We ran DFT-HSE06 on the BrCsHgI₂(1 1 0) surface (P2₁/m) (10.2 Å thick film) and found that its theoretical Eg (direct) is 3.624 eV.

When a neutral tungsten vacancy (V(W)) (8-fold site) in Cl₁₇PW₆ (Imm2) (24-atom host supercell) is calculated with r2SCAN+D3(BJ), the theoretical largest spacing between adjacent energy levels near the Fermi level is 0.288 eV.